Simulation summary

Ti3Si2 (P4/mbm) | r²SCAN | modulus of elasticity in shear: 113 GPa | elastic modulus: 271 GPa
SrSbBr (C2/m), temperature: 300 | r²SCAN+rVV10 | Γ$_{4ph}$/Γ$_{total}$ of heat-carrying phonons at 300 K (r2SCAN, BTE): 15.9 % | thermal-conductivity-weighted median phonon mean free path at 300 K from r2SCAN BTE calculations: 8.6 nm
perovskite SmGaO$_{3}$ | HSE (remark: 4f levels left out) | computed E$_{g}$^dir: 5.82 eV | computed energy gap including spin-orbit interaction: 5.74 eV
orthorhombic diiron carbide (Pnnm) | r²SCAN (remark: the magnetic order is undecided) | largest site-resolved magnetic moment: 1.94 μ_B | μ_0M_s: 1.58 T | unsigned degree of spin polarisation at E$_{F}$: 68 % | energy by which FM order is favored over the best competing order: 3 meV per magnetic atom; vs observed: Fe2C (ε): saturation moment per atom = 1.15 μB
rhombohedral MgZnNi$_{3}$O$_{8}$ (R3m) | r²SCAN+U | bulk modulus B: 140 GPa
orthorhombic NaLiTe (Pnma), wavelength: 315, thickness: 2000, diameter: 80, bias: 5, gap: HSE06, bands: semilocal, hole mobility: 1 | HSE06, with r²SCAN's spin-orbit correction (remark: with an input set by hand) | computed photodiode band gap: 3.24 eV
AlCrO3 (R-3) | r²SCAN+U (remark: without scattering by spins) | κ$_{L}$ along a at 300 K (BTE, r2SCAN+U): 31.86 W/(m K) | b-axis κ$_{L}$ at 300 K from the phonon BTE with r2SCAN+U: 31.86 W/(m K) | c-axis lattice thermal conductivity at 300 K from the Boltzmann transport equation with r2SCAN+U: 33.64 W/(m K) | largest eigenvalue of κ$_{lat}$ (r2SCAN+U, phonon BTE, T = 300 K): 33.64 W/(m K) | average lattice thermal conductivity of the isotopically pure crystal at 300 K (BTE, r2SCAN+U): 32.67 W/(m K)
CaSc2Se4 (Fd-3m) | r²SCAN | hole effective mass in the heaviest direction: 2.09 mₑ | energy separation between the highest and second-highest valence bands at the VBM k-point: 0.00 eV | minimum VB1–VB2 splitting over states near the VBM: 0.00 eV | splitting between the spin-up and spin-down valence band maxima: 0.00 eV
trigonal Bi$_{2}$Ge$_{2}$S$_{5}$ (P$\bar{3}$m1) | optB86b-vdW | net magnetization: 0.00 μB/atom
Hf2InN (P63/mmc) | r²SCAN | root-mean-square band velocity at E$_{F}$: 5.58 10⁵ m/s | a-axis plasma energy ħω_p: 4.23 eV | plasma frequency ω$_{p}$ along b: 4.23 eV | plasma frequency for light polarized along c: 3.75 eV
MgHfN2 (I41/amd) | DD-r²SCANH with spin-orbit coupling | difference between the lowest direct and fundamental band gaps (E$_{dir}$ − E$_{g}$) in DD-r2SCANH: 0.00 eV
Sc2Zr2O7 (Fd-3m) | r²SCAN | net magnetization: 0.00 μB/atom
cubic perovskite silver niobate | DD-r²SCANH with spin-orbit coupling | computed band gap E$_{g}$: 2.93 eV; vs observed: AgNbO3 (phase not stated): band gap = 2.9 eV
orthorhombic YAsTe (Pnma) | r²SCAN+rVV10 | ΔE$_{f}$: -1.39 eV/atom
tetragonal Sc$_{5}$Sb$_{4}$S (I4/m), spin-orbit: if heavy | Eliashberg theory (on r²SCAN's linear response, with PBEsol's spin-orbit correction) | superconducting critical temperature T$_{c}$ from the isotropic Eliashberg equations: 0.0 K | superconducting transition temperature from anisotropic Eliashberg theory in r2SCAN, including any correction for spin-orbit coupling: 0.0 K | EPC constant λ: 0.26 | ω$_{log}$ (r2SCAN, with any SOC correction): 12.2 meV | Sommerfeld coefficient γ (r2SCAN, SOC-corrected where applicable): 7.77 mJ/(mol K²) | r2SCAN λ⟨ω²⟩ with spin-orbit correction where applied: 83 meV²
orthorhombic Ti$_{3}$SiO (Cmcm) | phonons alone in r²SCAN, at 300 K | r2SCAN electron mean free path at 300 K, including any spin-orbit correction: 7.1 nm | phonon contribution to the electrical resistivity at 300 K: 30.09 uOhm cm